{"formula": "monoclinic Li3MnRhO6", "sg": "No. 5", "xc": "r²SCAN+U shifted to the HSE06 gap", "refractive index n (λ → ∞)": 2.77, "ε∞": 7.69, "real refractive index (589 nm)": 1.87, "long-wavelength birefringence": 0.542, "birefringence value (Δn) at λ = 589 nm": 0.587, "photon energy at which the direct absorption coefficient reaches 1 μm⁻¹ [eV]": 1.50}
{"formula": "monoclinic NaCoMnSe3", "sg": "No. 11", "xc": "r²SCAN shifted to the HSE06 gap", "refractive index n (λ → ∞)": 3.11, "ε∞": 9.67, "real refractive index (589 nm)": 2.85, "long-wavelength birefringence": 0.824, "birefringence value (Δn) at λ = 589 nm": 0.523, "photon energy at which the direct absorption coefficient reaches 1 μm⁻¹ [eV]": 1.09}
{"formula": "Fr2KInCl6", "sg": "Fm-3m", "xc": "r²SCAN+rVV10 shifted to the HSE06 gap", "refractive index n (λ → ∞)": 1.69, "ε∞": 2.85, "real refractive index (589 nm)": 1.71, "reciprocal dispersive power": 45, "photon energy at which the direct absorption coefficient reaches 1 μm⁻¹ [eV]": 5.43, "theoretical E_onset − Eg [eV]": 0.30}
{"formula": "rhombohedral Sb2Te2Se", "sg": "No. 160", "xc": "r²SCAN shifted to the HSE06 gap + SOC", "refractive index n (λ → ∞)": 6.07, "ε∞": 36.9, "real refractive index (589 nm)": 5.42, "long-wavelength birefringence": 0.772, "birefringence value (Δn) at λ = 589 nm": 2.065, "photon energy at which the direct absorption coefficient reaches 1 μm⁻¹ [eV]": 0.43}
{"formula": "triclinic Li4TeO5", "sg": "No. 2", "xc": "r²SCAN shifted to the HSE06 gap", "refractive index n (λ → ∞)": 1.78, "ε∞": 3.17, "real refractive index (589 nm)": 1.80, "long-wavelength birefringence": 0.030, "birefringence value (Δn) at λ = 589 nm": 0.033, "reciprocal dispersive power": 48}
{"formula": "tetragonal Rb4RhO4", "sg": "No. 87", "xc": "r²SCAN shifted to the HSE06 gap", "refractive index n (λ → ∞)": 1.94, "ε∞": 3.76, "real refractive index (589 nm)": 2.06, "long-wavelength birefringence": 0.332, "birefringence value (Δn) at λ = 589 nm": 0.434, "photon energy at which the direct absorption coefficient reaches 1 μm⁻¹ [eV]": 2.70}
{"formula": "cubic RbAg3Cd4F12", "sg": "No. 204", "xc": "r²SCAN shifted to the HSE06 gap", "refractive index n (λ → ∞)": 1.60, "ε∞": 2.56, "real refractive index (589 nm)": 1.62, "reciprocal dispersive power": 44, "photon energy at which the direct absorption coefficient reaches 1 μm⁻¹ [eV]": 4.05, "theoretical E_onset − Eg [eV]": 1.01}
{"formula": "tetragonal Sr2AcGaO5", "sg": "No. 140", "xc": "r²SCAN shifted to the HSE06 gap", "refractive index n (λ → ∞)": 1.92, "ε∞": 3.70, "real refractive index (589 nm)": 1.95, "long-wavelength birefringence": 0.016, "birefringence value (Δn) at λ = 589 nm": 0.018, "reciprocal dispersive power": 44}
{"formula": "tetragonal CeGdO2Te", "sg": "No. 107", "xc": "r²SCAN shifted to the HSE06 gap", "refractive index n (λ → ∞)": 2.38, "ε∞": 5.65, "real refractive index (589 nm)": 2.50, "long-wavelength birefringence": 0.113, "birefringence value (Δn) at λ = 589 nm": 0.101, "photon energy at which the direct absorption coefficient reaches 1 μm⁻¹ [eV]": 2.50}
{"formula": "RbCuPaS3", "sg": "Cmcm", "xc": "r²SCAN+rVV10 shifted to the HSE06 gap", "refractive index n (λ → ∞)": 2.29, "ε∞": 5.22, "real refractive index (589 nm)": 2.51, "long-wavelength birefringence": 0.245, "birefringence value (Δn) at λ = 589 nm": 0.423, "photon energy at which the direct absorption coefficient reaches 1 μm⁻¹ [eV]": 2.08}
{"formula": "rhombohedral Rb2Li2PuO6", "sg": "No. 166", "xc": "r²SCAN shifted to the HSE06 gap", "refractive index n (λ → ∞)": 1.95, "ε∞": 3.79, "real refractive index (589 nm)": 2.05, "long-wavelength birefringence": 0.018, "birefringence value (Δn) at λ = 589 nm": 0.004, "photon energy at which the direct absorption coefficient reaches 1 μm⁻¹ [eV]": 2.56}
{"formula": "monoclinic CsCeCu2Cl8", "sg": "No. 12", "xc": "r²SCAN+U shifted to the HSE06 gap", "refractive index n (λ → ∞)": 1.74, "ε∞": 3.04, "real refractive index (589 nm)": 2.10, "long-wavelength birefringence": 0.211, "birefringence value (Δn) at λ = 589 nm": 0.943, "photon energy at which the direct absorption coefficient reaches 1 μm⁻¹ [eV]": 2.18}
{"formula": "hexagonal RbPbSb", "sg": "No. 186", "xc": "r²SCAN shifted to the HSE06 gap + SOC", "refractive index n (λ → ∞)": 3.76, "ε∞": 14.1, "real refractive index (589 nm)": 3.65, "long-wavelength birefringence": 0.936, "birefringence value (Δn) at λ = 589 nm": 1.145, "photon energy at which the direct absorption coefficient reaches 1 μm⁻¹ [eV]": 0.36}
{"formula": "triclinic Y2Co(SO4)2(TeO3)2", "sg": "No. 2", "xc": "r²SCAN+U shifted to the HSE06 gap", "refractive index n (λ → ∞)": 1.78, "ε∞": 3.18, "real refractive index (589 nm)": 1.81, "long-wavelength birefringence": 0.091, "birefringence value (Δn) at λ = 589 nm": 0.102, "reciprocal dispersive power": 42}
{"formula": "rhombohedral CsNaV2Cl8", "sg": "No. 148", "xc": "r²SCAN+U+rVV10 shifted to the HSE06 gap", "refractive index n (λ → ∞)": 1.72, "ε∞": 2.96, "real refractive index (589 nm)": 1.76, "long-wavelength birefringence": 0.009, "birefringence value (Δn) at λ = 589 nm": 0.010, "reciprocal dispersive power": 26}
{"formula": "trigonal Tl3Mg2SnF9", "sg": "No. 164", "xc": "r²SCAN shifted to the HSE06 gap", "refractive index n (λ → ∞)": 1.84, "ε∞": 3.37, "real refractive index (589 nm)": 1.88, "long-wavelength birefringence": 0.020, "birefringence value (Δn) at λ = 589 nm": 0.028, "reciprocal dispersive power": 24}
{"formula": "tetragonal Fr2TlZrOF5", "sg": "No. 107", "xc": "r²SCAN shifted to the HSE06 gap", "refractive index n (λ → ∞)": 1.69, "ε∞": 2.87, "real refractive index (589 nm)": 1.72, "long-wavelength birefringence": 0.099, "birefringence value (Δn) at λ = 589 nm": 0.109, "reciprocal dispersive power": 41}
{"formula": "orthorhombic Ca3B2N4", "sg": "No. 58", "xc": "r²SCAN shifted to the HSE06 gap", "refractive index n (λ → ∞)": 1.98, "ε∞": 3.91, "real refractive index (589 nm)": 2.04, "long-wavelength birefringence": 0.033, "birefringence value (Δn) at λ = 589 nm": 0.037, "reciprocal dispersive power": 24}
{"formula": "monoclinic Sr6Bi2AsP", "sg": "No. 14", "xc": "r²SCAN+rVV10 shifted to the HSE06 gap", "refractive index n (λ → ∞)": 2.89, "ε∞": 8.33, "real refractive index (589 nm)": 3.89, "long-wavelength birefringence": 0.080, "birefringence value (Δn) at λ = 589 nm": 0.186, "photon energy at which the direct absorption coefficient reaches 1 μm⁻¹ [eV]": 1.27}
{"formula": "La3AsO7", "sg": "Cmcm", "xc": "r²SCAN shifted to the HSE06 gap", "refractive index n (λ → ∞)": 2.01, "ε∞": 4.03, "real refractive index (589 nm)": 2.05, "long-wavelength birefringence": 0.037, "birefringence value (Δn) at λ = 589 nm": 0.043, "reciprocal dispersive power": 37}
{"formula": "SrAu2Se2", "sg": "I41/amd", "xc": "r²SCAN+rVV10 shifted to the HSE06 gap", "refractive index n (λ → ∞)": 2.62, "ε∞": 6.88, "real refractive index (589 nm)": 2.85, "long-wavelength birefringence": 0.114, "birefringence value (Δn) at λ = 589 nm": 0.124, "photon energy at which the direct absorption coefficient reaches 1 μm⁻¹ [eV]": 2.56}
{"formula": "monoclinic TlAlTe2", "sg": "No. 12", "xc": "r²SCAN+rVV10 shifted to the HSE06 gap", "refractive index n (λ → ∞)": 3.04, "ε∞": 9.26, "real refractive index (589 nm)": 3.65, "long-wavelength birefringence": 0.139, "birefringence value (Δn) at λ = 589 nm": 0.166, "photon energy at which the direct absorption coefficient reaches 1 μm⁻¹ [eV]": 1.98}
{"formula": "tetragonal NaCuO", "sg": "No. 139", "xc": "r²SCAN shifted to the HSE06 gap", "refractive index n (λ → ∞)": 2.01, "ε∞": 4.02, "real refractive index (589 nm)": 2.14, "long-wavelength birefringence": 0.118, "birefringence value (Δn) at λ = 589 nm": 0.171, "reciprocal dispersive power": 8.4}
{"formula": "orthorhombic CsTl2HCl4", "sg": "No. 42", "xc": "r²SCAN shifted to the HSE06 gap + SOC", "refractive index n (λ → ∞)": 1.96, "ε∞": 3.82, "real refractive index (589 nm)": 2.04, "long-wavelength birefringence": 0.239, "birefringence value (Δn) at λ = 589 nm": 0.287, "photon energy at which the direct absorption coefficient reaches 1 μm⁻¹ [eV]": 3.00}